Computed values

compound, space group, system, functional, remark, result
tetragonal rutile SnO₂, -, "Co_Sn, charge +1, spin 1, about C2v symmetry, nucleus: Sn with 6 O at 2.03 to 2.28 Å, 3.92 Å from the atom with the most spin, mean of 2 alike", PBEsol on HSE06 geometries, the ground state is unsure; another electronic state than HSE06's; not a gapped ground state in this method, net unpaired spin inside the atomic Voronoi polyhedron -0.003 electrons
oxygen vacancy (V_O) in the vicinity of the HfO₂/GaAs(110) interface, -, "5.4 Å into amorphous HfO₂ from interface 1, the upper GaAs(110) face against HfO₂, site bonded to 3 Hf", HSE06, one site in one model; not converged with the cell's size; a lower structure may be missing; this method missed its lab check, U_eff (q = +1) -0.07 eV
amorphous In-Ga-Zn-O (In:Ga:Zn = 5:1:6), -, "O atom (bonded to 1 In, 1 Ga and 1 Zn; 3.06 Å from the defect) at interstitial H (charge -1; as H on metal; nearest metals In at 1.8 Å, In at 1.9 Å, In at 2.8 Å, Ga at 3.1 Å and In at 3.5 Å)", r2SCAN, "not checked against measurements; a learned potential made the glass; usually not the lowest form at this charge; includes a lasting rearrangement of the glass; without the cell's charged background, about 0.2 eV higher per unit of positive charge; with the core hole its sign may differ", "ΔEB(O 1s, initial state) with respect to the pristine-film O average -0.51 eV; initial-state O 1s core-level binding energy shift relative to the same atom in the defect-free structure -0.30 eV"
Sb_Si at the metastable coincidence interface of tetragonal MoSi₂(110) with O-terminated α-quartz SiO₂(0001), -, "1 solute per 1.59 nm², 9:7 surface unit cell match, twist angle 19°, SiO₂ strain 4.4% and 4%", RPBE, "the same calculation in r2SCAN missed its lab check; an idealized interface, with no sites tried inside the SiO2; the partner has distorted; the clean interface may be only metastable; the conductor would break within itself first; the fracture surfaces are metastable; the bare oxygen-rich face may have a lower form", "change in ideal work of separation per segregant atom, Rice-Wang thermodynamic model, segregant on the MoSi₂ fracture surface (negative if embrittling) -1.64 eV"
non-crystalline Ga-Zn oxide of metal composition Ga:Zn = 1:1, -, "O atom (bonded to 1 Ga and 2 Zn; 2.64 Å from the defect) at an O vacancy (charge 0; the missing O was bonded to 2 Ga and 1 Zn; nearest metals Zn at 1.4 Å, Ga at 1.7 Å, Ga at 3.0 Å, Ga at 3.1 Å and Ga at 3.4 Å)", HSE06 on r²SCAN geometries, such values missed their lab check; a learned potential made the glass, ¹⁷O NMR quadrupolar coupling parameter C_Q 4.69 MHz
exchange reaction SiH₂ClCH₃(g) + AlH₃(g) → SiH₃Cl(g) + AlH₂(CH₃)(g), -, -, ωB97M-V//ωB97X-D3(BJ), not checked against measurements, enthalpic barrier at 298 K from infinitely separated reactants along the singlet reaction path 79.3 kJ/mol
PtAl₂, Fm3̄m, "random vacancies on the Al sublattice, 9% of Al sites, equivalent to 5.8 per 100 total lattice sites", PBEsol, "the lattice partly rebuilt itself on relaxing; a cell changed shape, which a film might not allow", "atomic RMSD from ideal lattice sites 0.40 angstrom; peak principal strain w.r.t. the perfect crystal of equal volume, any cell, error up to 2 percentage points 7.0 %"
surface reaction Si₂H₆(a) → 2 SiH₃(a) on Si-terminated NbSi₂ (101̄2) precovered with 5.2 I per square nanometre, -, supercell area of 1.53 nm², RPBE//rev-vdW-DF2, "not checked against measurements; the surface itself rearranges; an adsorbed state may be short-lived; the layer rearranges into a higher form than its reference, and a lower one may exist", ΔE_rxn (species adsorbed separately) -0.80 eV
"bare Si(100) surface, p(2×2) buckled-dimer reconstruction", -, "reaction AlEt3 → AlEt2* + Et* (dissociative adsorption), cell area 1.18 nm²", HSE06-D3(BJ)//r²SCAN+rVV10, "its k-points omit Γ, so the gap may be too wide", theoretical HOMO–LUMO gap of the thin slab before reaction (including surface states) 0.80 eV; vacuum-referenced highest occupied level of the unreacted slab -5.50 eV; lowest unoccupied energy level of the starting slab with respect to vacuum -4.70 eV; theoretical HOMO–LUMO gap of the thin slab with adsorbed reaction products (including surface states) 1.00 eV
the reaction CH3OH* → CH3* + OH* on Ru(0001) precovered with 1.9 chd per nm², -, "1.59 nm² cell, chd: 1,3-cyclohexadiene", r²SCAN+rVV10//rev-vdW-DF2, not checked against measurements, ΔE_rxn (species adsorbed separately) -1.10 eV
InGaZnO₄ (amorphous), -, "O atom (bonded to 1 In and 3 Ga; 3.14 Å from the defect) at an O vacancy holding one H (charge -1; as H on metal; the missing O was bonded to 2 In, 1 Ga and 1 Zn; nearest metals In at 1.8 Å, Zn at 1.9 Å, Ga at 2.3 Å, In at 2.6 Å and Zn at 3.0 Å)", LAK on r²SCAN geometries, "such values missed their lab check; a learned potential made the glass; it may ionize in a larger cell; metals trap two of the electrons, and in HSE06 such forms are almost never as stable as charge +1", ¹⁷O NMR quadrupolar coupling parameter C_Q -2.81 MHz
zinc-blende GaSb, F4̄3m, "Cu_Ga, net magnetization 1 μB (q = -1), 0 μB (q = -2)", DD-r²SCAN, "depends on the cell's size; from an extrapolated curve; such barriers missed their lab check, and real ones can be far lower", classical barrier for hole capture at charge state -2 (configuration-coordinate diagram) 0.63 eV
"yttrium-doped HfO₂ in the polar Pca2_1 phase, Y on 6.25% of cation sites with compensating V_O on 1.56% of O sites", -, "coherent with the (111) plane of the polar phase at +2% biaxial strain, in its own most stable orientation, one SQS supercell (Hf₃₀Y₂O₆₃)", r²SCAN+rVV10, -, average Bader charge of Y 2.24 e; average Bader charge of Hf 2.73 e; average Bader charge of O -1.37 e
GaF3(01-12) with one added GaF3 unit, -, "reaction Ga* + 3 F* + SiI4(g) → GaF2I(g) + SiFI3(g) at the added Ga atom (originally bonded to 6 F), 2.01 nm² cell", HSE06-D3(BJ)//r²SCAN+rVV10, r2SCAN+rVV10 missed its lab check on which materials etch, overall energy of reaction per atom etched 1.39 eV
the reaction MoO2(acac)2* → MoO2(acac)* + acac* on Mo(110) precovered with 1.1 acac per nm², -, "1.75 nm² cell, acac: acetylacetonate", RPBE//rev-vdW-DF2, "the barrier may be far too high, as the path may not begin at the reactant's lowest pose; the search may have missed a lower arrangement of the layer", energy of the activated complex relative to the reactant in the gas phase -1.92 eV
α-quartz SiO₂, P3₂21, "Mg_Si–Liᵢ, charge +1, spin 1, about C2 symmetry, nucleus: O with 2 Si at 1.59 to 1.64 Å, 2.52 Å from the atom with the most spin, mean of 2 alike", r²SCAN on HSE06 geometries, the ground state is unsure, e²qQ/h for ¹⁷O -4.75 MHz; net unpaired spin inside the atomic Voronoi polyhedron 0.065 electrons